- BaLaNO in Pmc2₁, neutral La vacancy defect (Vac_La), 32-atom cell, from the pure elements: vdW-DF-C09 (remark: doubtful: it includes the strain energy of another functional's geometry) energy of formation 7.5 eV
- CeCr₂CSi₂ in P4/mmm, neutral Cr antisite on the Si site (Cr_Si), 24-atom cell, from the pure elements: HSE06 (remark: doubtful: it includes the strain energy of another functional's geometry) energy of formation 3.6 eV
- Ag₆ZnGa₅ in C2/m, neutral Ag antisite on the Ga site (Ag_Ga) (next to 6 Ag and 6 Ga), 36-atom cell, from the pure elements: HSE06 (remark: doubtful: it includes the strain energy of another functional's geometry) energy of formation 0.0 eV
- HfCoAs in Pnma, neutral H interstitial, 24-atom cell, from the pure elements: r²SCAN+rVV10 energy of formation 0.5 eV
- Si₇Ge₂Sn₅ in P1, neutral Sn vacancy defect (Vac_Sn) (site 1 of 5), 42-atom cell, from the pure elements: HSE06 (remark: doubtful: it includes the strain energy of another functional's geometry) energy of formation 2.4 eV
- Pb₄S₃Se in Cmmm, neutral O interstitial (Oᵢ), 32-atom cell, from the pure elements: HSE06 (remark: doubtful: it includes the strain energy of another functional's geometry) energy of formation -0.2 eV
- MoNi9Ga2 in P4/mmm, neutral Mo-on-Ga antisite, 48-atom cell, from the pure elements: r²SCAN+rVV10 energy of formation 1.6 eV
- CaLa6Te8 in I4/mmm, neutral Ca interstitial, 30-atom cell, from the pure elements: HSE06 (remark: doubtful: it includes the strain energy of another functional's geometry) energy of formation -1.2 eV